| Crystal | Space group | Case | measured | Theory | Result |
|---|---|---|---|---|---|
| cubic ReTi7Pb8O24 | Pm-3m | - | - | HSE06 hybrid DFT | density 8.75 g/cm³; energy above competing phases 48 meV/atom |
| orthorhombic Sn6Au4K | Fddd | - | - | r2SCAN meta-GGA | density 9.41 g/cm³; energy above competing phases -14 meV/atom; cohesive energy 3.31 eV/atom; states at Fermi level 0.29 per eV per atom |
| orthorhombic Ba2GeO4 | Pna2_1 | - | Ba2GeO4 (orthorhombic, Pnma): density = 5.71 g/cm³ | r2SCAN+rVV10 | density 5.84 g/cm³; energy above competing phases -69 meV/atom; cohesive energy 5.63 eV/atom |
| tetragonal CuNbZr | P4/nmm | - | - | r2SCAN meta-GGA | density 7.83 g/cm³; energy above competing phases 33 meV/atom; cohesive energy 5.40 eV/atom; states at Fermi level 0.84 per eV per atom |
| orthorhombic NbNa3O4 | Pmn2_1 | nonmagnetic calculation | NbNa3O4 (cubic): density = 3.83 g/cm³ | r2SCAN+U+rVV10 | density 3.26 g/cm³ |
| thallium molybdenum purple bronze (Mo6TlO17) | - | - | - | r2SCAN meta-GGA | density 4.68 g/cm³; energy above competing phases -10 meV/atom; cohesive energy 5.57 eV/atom; states at Fermi level 0.11 per eV per atom |
| hexagonal GaInZn4O7 | P6_3/mmc | - | - | r2SCAN meta-GGA | density 6.06 g/cm³; energy above competing phases 13 meV/atom; cohesive energy 4.15 eV/atom |
| orthorhombic Cu2CsSe3 | Cmcm | - | - | r2SCAN+rVV10 | density 5.30 g/cm³; energy above competing phases 32 meV/atom; cohesive energy 3.40 eV/atom; states at Fermi level 0.36 per eV per atom |
| monoclinic In2ZnTeS3 | P2/m | - | - | r2SCAN+rVV10 | density 4.85 g/cm³; energy above competing phases 44 meV/atom; cohesive energy 3.38 eV/atom |
| tetragonal Mo2CaO4 | I-4m2 | - | - | r2SCAN meta-GGA | density 6.02 g/cm³; energy above competing phases 172 meV/atom; cohesive energy 5.73 eV/atom |
| Gd2NBr2 | P-3m1 | - | - | r2SCAN+rVV10 | density 7.05 g/cm³; energy above competing phases -7 meV/atom; cohesive energy 5.21 eV/atom; states at Fermi level 0.24 per eV per atom |
| triclinic VSb3C8N8H20F24 | P1 | - | - | r2SCAN+rVV10 | density 2.74 g/cm³; energy above competing phases 159 meV/atom; cohesive energy 4.15 eV/atom |
| cubic CaB12 | Fm-3m | - | - | r2SCAN+rVV10 | density 2.67 g/cm³; energy above competing phases 104 meV/atom; cohesive energy 6.14 eV/atom; states at Fermi level 0.02 per eV per atom |
| AcMg4Pd2 | P42/mnm | - | - | r2SCAN meta-GGA | density 5.78 g/cm³; energy above competing phases -13 meV/atom; cohesive energy 3.19 eV/atom; states at Fermi level 0.46 per eV per atom |
| Cu8Ga7RuO16 | P1 | - | - | r2SCAN meta-GGA | density 6.01 g/cm³; energy above competing phases 214 meV/atom; cohesive energy 4.43 eV/atom |
| defect chalcopyrite Al2CdTe4 | I-4 | - | density = 5.1 g/cm³ (defect chalcopyrite, structure assignment uncertain) | r2SCAN meta-GGA | density 4.86 g/cm³; energy above competing phases -22 meV/atom; cohesive energy 3.06 eV/atom |
| cubic SiAs4S8 | F-43m | - | - | r2SCAN+rVV10 | density 3.42 g/cm³; energy above competing phases 80 meV/atom; cohesive energy 3.43 eV/atom |
| monoclinic V3MgO9 | C2/c | - | - | r2SCAN meta-GGA | density 2.58 g/cm³; energy above competing phases 131 meV/atom; cohesive energy 5.57 eV/atom |
| monoclinic Y2NICl2 | C2/m | - | - | r2SCAN+rVV10 | density 3.95 g/cm³; energy above competing phases 41 meV/atom; cohesive energy 5.16 eV/atom |
| 2H-AuAlO2 | P63/mmc | - | - | r2SCAN+U+rVV10 | density 9.63 g/cm³; energy above competing phases 19 meV/atom |
| orthorhombic Al2SrSiO3N2 | P2_12_12_1 | - | density = 3.701 g/cm³ (orthorhombic, calculated from lattice parameters) | r2SCAN meta-GGA | density 3.59 g/cm³; energy above competing phases 112 meV/atom; cohesive energy 5.97 eV/atom |
| VRhP | Pnma | - | - | r2SCAN meta-GGA | density 7.71 g/cm³; energy above competing phases -52 meV/atom; cohesive energy 5.41 eV/atom |
| cubic InTi3C4 | Pm-3m | - | - | r2SCAN meta-GGA | density 5.77 g/cm³; energy above competing phases 576 meV/atom; cohesive energy 6.02 eV/atom; states at Fermi level 0.24 per eV per atom |
| CuCdAlS3 | Cm | - | - | r2SCAN meta-GGA | density 4.05 g/cm³; energy above competing phases 28 meV/atom; cohesive energy 3.79 eV/atom |